Task: estimate the LDA result for the (010) surface of CoAl2Si2 in C2/m (5.5 Å film).
Answer: work function 4.9 eV

Q: What does HSE06 give for the (001) facet of orthorhombic Pd8AgZn2 intermetallic in Immm (film thickness 11.9 Å)?
A: The work function is 4.9 eV.

Task: estimate the r2SCAN result for the (10-10) facet of trigonal chromium iron antimonide CrFe3Sb4 in P-3m1 (film thickness 10.2 Å) (remark: doubtful).
Answer: work function 4.6 eV

Task: estimate the HSE06 result for the (110) surface of MgLaSi2 in I41/amd (4.5 Å film).
Answer: work function 3.5 eV

Task: estimate the HSE06 result for a (11-20)-oriented film of Ta4SnC2P (≈8-Å-thick layer with the outermost Sn substituted by Si, indices in the ordered crystal's lattice basis).
Answer: work function 4.2 eV

Q: What does r2SCAN give for the (001) surface of Ta2WMo8 in C2/m (13.6 Å film)?
A: The work function is 3.7 eV.

Q: What does r2SCAN give for the (100) facet of tetragonal barium manganese rhodium phosphide BaMnRhP2 in I-4m2 (film thickness 7.8 Å) (remark: doubtful)?
A: The work function is 3.5 eV.

Task: estimate the PBEsol result for the (001) facet of orthorhombic zirconium arsenide Zr3As2 in Pnma (film thickness 10.1 Å).
Answer: work function 4.0 eV

Task: estimate the HSE06 result for the (100) facet of monoclinic Ag7In3 intermetallic in C2/m (film thickness 14.6 Å).
Answer: work function 4.1 eV

Q: What does LDA give for a 2D slab of orthorhombic tantalum molybdenum sulfide TaMoS4 in Pmma (3-layer-thick film)?
A: The work function is 6.3 eV.

Q: What does optB88-vdW give for the (101) surface of BaIr2As2 in I4/mmm (15.4 Å film)?
A: The work function is 3.5 eV.

Task: estimate the PBEsol result for the (101) facet of tetragonal Ca3Pd2 intermetallic in P4/mbm (film thickness 14.5 Å).
Answer: work function 3.0 eV

Q: What does PBEsol give for the (110) surface of AuGa in Pnma (9.3 Å film)?
A: The work function is 4.4 eV.

Q: What does SOGGA give for the (110) surface of HfZr2Zn3 in P4/mmm (7.0 Å film)?
A: The work function is 4.2 eV.

Q: What does HSE06 give for the (001) surface of Ni8InSn2 in Immm (5.5 Å film)?
A: The work function is 4.7 eV.

Task: estimate the PBEsol result for the (010) facet of monoclinic Fe5Ni intermetallic in C2/m (film thickness 7.3 Å) (remark: not the ground state).
Answer: work function 4.0 eV